Calculated properties

| crystal | symmetry | functional | result |
|---|---|---|---|
| SrHAsO4·H2O | Pbca | DFT-r2SCAN | K_0 56 GPa |
| CaPtAu | Imma | DFT-r2SCAN | d_NN(Au–Au) 2.75 Å; nearest-neighbour Pt–Au distance 2.75 Å; nearest-neighbour Ca–Pt distance 3.20 Å |